First-principles data

The (110) surface of Rb3RhH6 in Fm-3m (9.1 Å film) was studied in r2SCAN+rVV10, where its ionization potential equals 3.81 eV.
BeP₂(001) in C2/c (3.7 Å thick film) was studied in HISS, where its ionization potential equals 3.95 eV.
Hg₅SeTe₄(100) in I4̄ (10.2 Å thick film) was studied in HSE06, where its ionization potential equals 5.78 eV.
A 2D slab of InSb₃STe₅ in Cm (2 monolayers) was studied in vdW-DF3-opt2 (remark: doubtful), where its ionization potential equals 5.30 eV.
The (100) surface of MgHg4STe4 in Imm2 (9.1 Å film) was studied in HSE06, where its ionization potential equals 5.51 eV.
Within rev-vdW-DF2, CuAl₂Se₃I(010) in Cm (9.7 Å thick film) is found to have an ionization potential of 5.14 eV.
The (010) surface of Sc2S3 in Fddd (5.1 Å film) was studied in vdW-DF3-opt1, where its ionization potential equals 5.92 eV.
Ag₃PSe₄(100) in Pmn2₁ (7.8 Å thick film) was studied in PBEsol, where its ionization potential equals 5.42 eV.
MnSe₂O₅(001) in C2/c (12.7 Å thick film) was studied in HSE06, where its ionization potential equals 6.35 eV.
A 2D slab of CdI2-type CaI₂ in P3̄m1 (4 monolayers) was studied in LDA, where its ionization potential equals 6.78 eV.
Within PBEsol, the (100) surface of RbNa2SbO4 in I-42m (14.9 Å film) is found to have an ionization potential of 6.33 eV.
CsClF₆(112̄0) in R3̄ (15.8 Å thick film) was studied in r2SCAN, where its ionization potential equals 8.11 eV.